Relaxed structures from a DFT study of the gas-phase ligand exchange MoOCl4 + In(CH3)3 → MoO(CH3)Cl3 + In(CH3)2Cl

They can include metastable forms and fragments. Learned potentials proposed many of the starting structures.

The products' complex (3 C, 4 Cl, 9 H, 1 In, 1 Mo and 1 O atoms, singlet), relaxed in ωB97X-D3(BJ):
19
pbc="F F F"
Mo -1.556 0.116 1.772
Cl -1.455 1.581 3.467
Cl 0.425 1.598 0.812
Cl -2.842 1.249 0.271
Cl -1.197 -1.25 -0.326
O -2.635 -0.955 2.373
In 0.568 0.328 -1.355
C -0.511 1.478 -2.768
H -1.55 1.578 -2.424
H -0.502 1.003 -3.76
H -0.068 2.481 -2.852
C 2.332 -0.837 -1.126
H 2.958 -0.812 -2.03
H 2.921 -0.451 -0.281
H 2.057 -1.881 -0.918
C 0.077 -1.173 2.185
H 0.245 -0.839 3.226
H -0.232 -2.223 2.161
H 0.966 -0.993 1.575
